Calculated properties

[PBEsol] TaNiSi (tantalum nickel silicide) (F-43m, cubic), (110) facet, film thickness 7.9 Å: density of states N(E) averaged over approximately EF ± 0.2 eV = 0.410 states/eV per atom
[PBEsol] ordered W0.5Mo0.5 (Pmm2, orthorhombic), (010) facet, film thickness 6.7 Å: density of states N(E) averaged over approximately EF ± 0.2 eV = 0.862 states/eV per atom